compound & symmetry & case & method & remark & valence band maximum below the vacuum level [eV] & experiment \\
\hline
orthorhombic SnHg$_3$Se$_4$ & #31 & (010) facet, 15.0 Å thick film & DFT (r2SCAN) & - & 4.8 & - \\
orthorhombic potassium cuprate(III) (KCuO$_2$) & #63 & (100) facet, 11.2 Å thick film & HSEsol & - & 5.1 & - \\
CaPb$_2$O$_2$Cl$_2$ & - & Sb at the Pb position in a sheet, 1 out of 10 & HSEsol & doubtful & 4.7 & - \\
alpha-PbO2 & Pbcn & (010) surface, 11.9 Å film & HSE12s & - & 8.7 & - \\
monoclinic TlZnCl$_3$ & #12 & (001) facet, 14.6 Å thick film & vdW-DF3-opt1 & doubtful: the cell may not be fully relaxed & 7.2 & - \\
trigonal CsRbCd$_2$P$_2$ & #164 & (11$\bar{2}$0) facet, 6.6 Å thick film & HISS & - & 4.2 & - \\
monoclinic SnZnGe$_2$O$_6$ & #15 & (010) facet, 10.2 Å thick film & hybrid DFT (HSE06) & - & 6.7 & - \\
monoclinic CaHOAt & #12 & (010) facet, 8.3 Å thick film & DFT (r2SCAN) & - & 5.8 & - \\
BaGaGeH & P3m1 & (11-20) surface, 4.3 Å film & hybrid DFT (HSE06) & - & 3.8 & - \\
rhombohedral copper indium disulfide (CuInS$_2$) & #160 & (11$\bar{2}$0) facet, 9.7 Å thick film & DFT (PBEsol) & - & 4.7 & CuInS2 (I-42d): ionisation energy = 5.05 eV \\
rhombohedral SrCaNF & #160 & (11$\bar{2}$0) facet, 7.2 Å thick film & sX-LDA & - & 2.9 & - \\
monoclinic Na$_3$Tl$_2$Br$_5$ & #12 & (100) facet, 6.3 Å thick film & hybrid DFT (HSE06) & - & 6.9 & - \\
MoSeTe & - & P at the Te position in a sheet, 1 out of 12 & HSEsol & doubtful & 5.5 & - \\
tetragonal LaBiO$_2$Te & #107 & (100) facet, 6.1 Å thick film & hybrid DFT (HSE06) & - & 4.8 & - \\
tetragonal Cd$_2$SnSiP$_4$ & #82 & (100) facet, 5.8 Å thick film & HISS & - & 5.2 & - \\
monoclinic Eu$_2$CN$_2$Cl$_2$ & #12 & (100) facet, 9.4 Å thick film & hybrid DFT (HSE06) & - & 3.0 & - \\
monoclinic dicadmium stannate (Cd$_2$SnO$_4$) & #12 & (010) facet, 8.2 Å thick film & hybrid DFT (HSE06) & - & 6.5 & - \\
rock-salt SrS & Fm-3m & (110) surface, 8.4 Å film & MS2 & - & 4.3 & - \\
orthorhombic SrAuP & #36 & (100) facet, 12.0 Å thick film & DFT (LDA) & - & 4.5 & - \\
orthorhombic sodium acid fluoride (NaHF$_2$) & #58 & (001) facet, 5.2 Å thick film & SCAN+rVV10 & - & 8.2 & - \\
tetragonal Ag$_2$AlBO$_4$ & #82 & (100) facet, 9.6 Å thick film & r2SCAN+rVV10 & - & 5.6 & - \\
In2PAs & Pmc21 & (010) surface, 14.6 Å film & DFT (r2SCAN) & - & 5.1 & - \\
rhombohedral germanium(II) iodide (GeI$_2$) & #166 & atomically thin sheet, 3-layer-thick film & HISS & - & 6.5 & - \\
tetragonal Ag$_2$WSe$_4$ & #121 & atomically thin sheet, 2-layer-thick film & rVV10 & - & 5.3 & - \\
Al1 Bi1 Ni2 Ti2 & I$\bar{4}$2d, tetragonal & (110) surface plane, 10.3 Å thick & DFT (r2SCAN) & - & 4.1 & - \\
trigonal Cd$_2$ZnSe$_3$ & #157 & (10$\bar{1}$0) facet, 18.8 Å thick film & r2SCAN+D4 & - & 6.0 & - \\
trigonal LaPtI & #164 & atomically thin sheet, 1L nanosheet & mBEEF & - & 5.6 & - \\
hexagonal molybdenum(IV) telluride (MoTe$_2$) & #187 & atomically thin sheet, 2-layer-thick film & hybrid DFT (HSE06) & - & 5.2 & MoTe2 (P63/mmc): ionisation energy = 4.9 eV ((0001) face, photoemission) \\
tetragonal Sr$_2$Sb & #139 & (100) facet, 4.9 Å thick film & DFT (LDA) & - & 2.4 & - \\
monoclinic PdCuBr$_6$ & #12 & atomically thin sheet, 2-layer-thick film & r2SCAN+rVV10 & - & 6.6 & - \\
Cd1 I4 Pb1 & C2/m, monoclinic & isolated sheet, 2 monolayers & DFT (LDA) & - & 6.3 & - \\
rhombohedral K$_5$CuSb$_2$ & #166 & (10$\bar{1}$0) facet, 5.1 Å thick film & DFT (r2SCAN) & - & 1.8 & - \\